Simulation summary

[RPBE//r2SCAN+rVV10] NiF2(110) facet, reaction Ni* + 2 F* + 2 C2H6(g) → Ni vacancy + Ni(C2H5)2(g) + 2 HF(g) at a top Ni atom (originally bonded to 5 F), periodic surface cell, 1.20 nm² in area (remark: r2SCAN+rVV10 missed its lab check on which materials etch): energy change of the overall reaction per etched atom = 4.41 eV
[RPBE//r2SCAN+rVV10] fluorinated monoclinic ZrO2(-111), with 18.0 F per nm², reaction Zr* + 4 F* + CO(g) → Zr vacancy + ZrF4(CO)(g) at a top Zr atom (originally bonded to 6 F; already out on the surface, 6.4 Å from its lattice site), in a rebuilt form of the surface, 1.33 nm² cell (remark: not checked against measurements; the surface has many rebuilt forms, and lower ones may exist; the surface is metastable, as it has a lower form): energy change of the overall reaction per etched atom = 0.80 eV
[rev-vdW-DF2//r2SCAN+rVV10] clean CaO(100), reaction Ca* + 2 HCOOH(g) → Ca vacancy holding 2 H + Ca(HCOO)2(g) at a top Ca atom (originally bonded to 5 O), periodic surface cell, 1.37 nm² in area (remark: r2SCAN+rVV10 missed its lab check on which materials etch): energy change of the overall reaction per etched atom = -0.16 eV
[ωB97M-V//r2SCAN+rVV10] YF3 (bulk) in Pnma, etch reaction YF3(s) + 2 HCOOH(g) → YF(HCOO)2(g) + 2 HF(g) (remark: only r2SCAN+rVV10 has a lab check's verdict): energy change of the overall reaction per etched atom = 4.19 eV
[ωB97M-V//r2SCAN+rVV10] α-AlF3(01-12) with one added AlF3 unit, reaction Al* + 3 F* + 2 Hdmae(g) → AlF(dmae)2(g) + 2 HF(g) (dmae = 2-dimethylaminoethoxide) at the added Al atom (originally bonded to 5 F), 1.92 nm² cell (remark: r2SCAN+rVV10 missed its lab check on which materials etch): energy change of the overall reaction per etched atom = 2.23 eV
[RPBE//r2SCAN+rVV10] LaCl3 (bulk) in P63/m, etch reaction LaCl3(s) + 2 SMe2(g) → LaCl3(SMe2)2(g) (remark: only r2SCAN+rVV10 has a lab check's verdict): energy change of the overall reaction per etched atom = 0.27 eV
[ωB97M-V//r2SCAN+rVV10] beta-PbF2 (111), reaction Pb* + 2 F* + 2 SiBr4(g) → Pb vacancy + PbBr2(g) + 2 SiFBr3(g) at a top Pb atom (originally bonded to 7 F), periodic surface cell, 1.35 nm² in area (remark: r2SCAN+rVV10 missed its lab check on which materials etch; may include a rearrangement of the surface; the vacancy's form may be peculiar to r2SCAN+rVV10): energy change of the overall reaction per etched atom = 0.62 eV
[rev-vdW-DF2//r2SCAN+rVV10] β-ZrF4(100) with one ZrF4 adunit, reaction Zr* + 4 F* + HI(g) → ZrF3I(g) + HF(g) at the added Zr atom (originally bonded to 6 F), periodic surface cell, 1.54 nm² in area (remark: r2SCAN+rVV10 missed its lab check on which materials etch): energy change of the overall reaction per etched atom = 1.70 eV
[HSE06-D3(BJ)//r2SCAN+rVV10] CuCl(110) facet, reaction Cu* + Cl* + HBr(g) → Cu vacancy + CuBr(g) + HCl(g) at a top Cu atom (originally bonded to 3 Cl), periodic surface cell, 1.60 nm² in area (remark: r2SCAN+rVV10 missed its lab check on which materials etch; the whole slab distorted, so it may not be the real surface): energy change of the overall reaction per etched atom = 2.69 eV
[rev-vdW-DF2//r2SCAN+rVV10] ZnF2(110) with one added ZnF2 unit, reaction Zn* + 2 F* + 2 PMe3(g) → ZnF2(PMe3)2(g) at the added Zn atom (originally bonded to 5 F), 1.65 nm² cell (remark: not checked against measurements): energy change of the overall reaction per etched atom = 0.04 eV
[HSE06-D3(BJ)//r2SCAN+rVV10] MnCl2 (bulk) in R-3m, etch reaction MnCl2(s) + 2 CH3OH(g) → Mn(OCH3)2(g) + 2 HCl(g) (remark: only r2SCAN+rVV10 has a lab check's verdict): energy change of the overall reaction per etched atom = 4.33 eV
[rev-vdW-DF2//r2SCAN+rVV10] SnF4(001) facet, reaction Sn* + 4 F* + Htfac(g) → Sn vacancy + SnF3(tfac)(g) + HF(g) (tfac = trifluoroacetylacetonate) at a top Sn atom (originally bonded to 6 F), periodic surface cell, 1.65 nm² in area (remark: r2SCAN+rVV10 missed its lab check on which materials etch): energy change of the overall reaction per etched atom = 3.09 eV
[rev-vdW-DF2//r2SCAN+rVV10] CuCl2(001), reaction Cu* + 2 Cl* + PEt3(g) → Cu vacancy + CuCl2(PEt3)(g) at a top Cu atom (originally bonded to 4 Cl), 1.67 nm² cell (remark: not checked against measurements; a lower magnetic state may exist; its electronic state is in doubt): energy change of the overall reaction per etched atom = 0.97 eV
[r2SCAN+rVV10] MgF2 (bulk) in P42/mnm, etch reaction MgF2(s) + 2 CH3CN(g) → MgF2(CH3CN)2(g): energy change of the overall reaction per etched atom = 2.54 eV
[ωB97M-V//r2SCAN+rVV10] fluorinated rutile SnO2(110), with 9.3 F per nm², reaction Sn* + 4 F* + 3 CH4(g) → Sn vacancy + SnF(CH3)3(g) + 3 HF(g) at a top Sn atom (originally bonded to 5 O and 1 F), 1.29 nm² cell (remark: r2SCAN+rVV10 missed its lab check on which materials etch; sensitive to the slab's thickness): energy change of the overall reaction per etched atom = 7.83 eV
[r2SCAN+rVV10] BaF2(111), reaction Ba* + 2 F* + 2 Si(CH3)3(OCH3)(g) → Ba vacancy + Ba(OCH3)2(g) + 2 SiF(CH3)3(g) at a top Ba atom (originally bonded to 7 F), 1.48 nm² cell (remark: this method missed its lab check on which materials etch): energy change of the overall reaction per etched atom = 6.42 eV